MnFeBr4 (space group No. 12); HSE06; theoretical least direct gap 3.31 eV
nadorite (PbSbO2Cl); HSE06; theoretical least direct gap 2.84 eV; theoretical band gap with spin-orbit coupling 2.68 eV; theoretical least direct gap with spin-orbit coupling 2.68 eV
Rb3SbH2 (space group No. 2); HSE06; theoretical least direct gap 2.18 eV; theoretical band gap with spin-orbit coupling 2.03 eV; theoretical least direct gap with spin-orbit coupling 2.17 eV
BaAu2O4 (space group No. 88); HSE06; theoretical least direct gap 3.13 eV; theoretical band gap with spin-orbit coupling 3.02 eV; theoretical least direct gap with spin-orbit coupling 3.02 eV
Tl3TaSeS3 (space group No. 160); HSE06; theoretical least direct gap 2.85 eV; theoretical band gap with spin-orbit coupling 2.37 eV; theoretical least direct gap with spin-orbit coupling 2.55 eV
Tl3BO3 (space group No. 176); GW (G0W0 from r²SCAN); theoretical least direct gap 2.62 eV; quasiparticle weight at valence top 0.77; quasiparticle weight at conduction bottom 0.82; theoretical band gap with spin-orbit coupling 2.49 eV; theoretical least direct gap with spin-orbit coupling 2.61 eV
Rb2Bi2NpS6 (space group No. 12); HSE06; theoretical least direct gap 2.34 eV
Eu2BN2I (space group No. 11); HSE06; theoretical least direct gap 1.97 eV
CdGa2Po4 (space group I-4); r²SCAN+rVV10; theoretical least direct gap 0.50 eV; theoretical band gap with spin-orbit coupling 0.00 eV
RaVS3 (space group Cmc21); HSE06; theoretical least direct gap 1.98 eV; theoretical band gap with spin-orbit coupling 1.95 eV
Sr3Cu3(PO4)4 (space group P21/c); HSE06; theoretical least direct gap 3.95 eV
RbInP2O7 (space group P21/c); HSE06; theoretical least direct gap 6.06 eV; theoretical band gap with spin-orbit coupling 6.01 eV
Na2CeMgS4 (space group No. 10); r2SCAN; theoretical least direct gap 1.36 eV
Y2FeRuO7 (space group No. 74); HSE06; theoretical least direct gap 1.09 eV
Sb3AsS6 (space group No. 26); HSE06; theoretical least direct gap 1.48 eV; theoretical band gap with spin-orbit coupling 1.43 eV; theoretical least direct gap with spin-orbit coupling 1.46 eV
LiSrScCl6 (space group No. 163); HSE06; theoretical least direct gap 5.66 eV; theoretical band gap with spin-orbit coupling 5.63 eV
SrSb2Se4 (space group Cmcm); HSE06; theoretical least direct gap 0.46 eV; theoretical band gap with spin-orbit coupling 0.29 eV; theoretical least direct gap with spin-orbit coupling 0.29 eV
CsCr5Se8 (space group No. 12); HSE06; theoretical least direct gap 1.21 eV
Ba3WO6 (space group No. 2); HSE06; theoretical least direct gap 4.35 eV; theoretical band gap with spin-orbit coupling 4.26 eV; theoretical least direct gap with spin-orbit coupling 4.32 eV
C5H6N2O4 (space group No. 15); HSE06; theoretical least direct gap 4.85 eV; theoretical band gap with spin-orbit coupling 4.85 eV
LiSr2GeH (space group P21/m); HSE06; theoretical least direct gap 1.12 eV; theoretical band gap with spin-orbit coupling 1.08 eV
Tl2CuAsO4 (space group No. 14); r2SCAN; theoretical least direct gap 1.56 eV; theoretical band gap with spin-orbit coupling 1.41 eV
Cs2FeSnBr6 (space group No. 71); HSE06; theoretical least direct gap 2.75 eV; theoretical band gap with spin-orbit coupling 2.59 eV
C4H12N4O7Zn (space group P-1); HSE06; theoretical least direct gap 5.30 eV; theoretical band gap with spin-orbit coupling 5.22 eV
YZr3F15 (space group No. 15); HSE06; theoretical least direct gap 8.16 eV; theoretical band gap with spin-orbit coupling 8.13 eV
PaOS (space group No. 129); r2SCAN; theoretical least direct gap 0.33 eV; theoretical band gap with spin-orbit coupling 0.09 eV
LiVO2F2 (space group P21/m); HSE06; theoretical least direct gap 3.99 eV; theoretical band gap with spin-orbit coupling 3.53 eV
C5H6O2S3Se (space group No. 14); HSE06; theoretical least direct gap 2.61 eV; theoretical band gap with spin-orbit coupling 2.54 eV
spinel CoRh2S4; HSE06; theoretical least direct gap 1.57 eV
CsPtO3 (space group No. 194); r2SCAN; theoretical least direct gap 0.25 eV; theoretical band gap with spin-orbit coupling 0.00 eV
Ba3Se2Br2 (space group No. 12); HSE06; theoretical least direct gap 3.69 eV; theoretical band gap with spin-orbit coupling 3.39 eV
SrCuH3 (space group Cmc21); r2SCAN; theoretical least direct gap 1.41 eV